Calculated properties

When MnCo2Sn3 [Cmmm] is calculated with DFT-r2SCAN, the volume per atom is 17.9 Å³ per atom.
We ran r²SCAN+rVV10 on Hg₂CdZnS₄ [#121] and found that its volume per atom is 23.7 Å³ per atom.